crystal  space group  functional  result
ZnGeF4  C2/c  r²SCAN+rVV10 shifted to the HSE06 gap  direct absorption onset at α = 1 μm⁻¹ 4.64 eV; calculated onset energy in excess of the band gap E_g 0.67 eV; direct absorption onset at α = 10 μm⁻¹ 4.77 eV; 589 nm absorption coefficient due to k-conserving transitions 0.00 per μm; photovoltaic efficiency limit of a 0.5 μm film from direct optical transitions 0.0 %
Mg3MoO6  R-3  r2SCAN  electron effective mass in the ab plane 3.7 m_0; electron effective mass along c 3.0 m_0